Simulation summary

PBE predicts that a sheet of AlN has a wavenumber of the lowest-lying optical phonon at the Brillouin zone centre (negative if imaginary) of 408.1 cm-1.
PBEsol gives a sheet of Al2SeS a wavenumber of the lowest-lying optical phonon at the Brillouin zone centre (negative if imaginary) of 123.4 cm-1.
GFN1-xTB (tight binding) gives Ti in P6/mmm (-0.8% biaxial strain in the (11-20) plane) a wavenumber of the lowest-lying optical phonon at the Brillouin zone centre (negative if imaginary) of -41.66 cm-1.
PET-MAD-S 1.6 (machine-learned potential) gives Li2BaSrBr6 in P4/mmm a wavenumber of the lowest-lying optical phonon at the Brillouin zone centre (negative if imaginary) of -56.02 cm-1.
PBE gives Li2SrTa2O7 in I4/mmm (+1.2% biaxial strain in the (001) plane) a wavenumber of the lowest-lying optical phonon at the Brillouin zone centre (negative if imaginary) of 48.56 cm-1.
PET-OMat-S (machine-learned potential) gives FeCo2Ni in Pmmm a wavenumber of the lowest-lying optical phonon at the Brillouin zone centre (negative if imaginary) of 120.0 cm-1.
rigid-ion Morse (force field) predicts that BaAl2ZrO6 in P4/mmm has a wavenumber of the lowest-lying optical phonon at the Brillouin zone centre (negative if imaginary) of -144.4 cm-1.
PBEsol gives BaCl2 in Pnma (under biaxial strain of -0.75% in the (100) plane) a wavenumber of the lowest-lying optical phonon at the Brillouin zone centre (negative if imaginary) of 34.36 cm-1, an ε∞ (isotropic average) of 3.410 and a polarization-averaged long-wavelength refractive index of 1.847. When unstrained BaCl2 (α, Pnma) is measured, the refractive index is 1.736.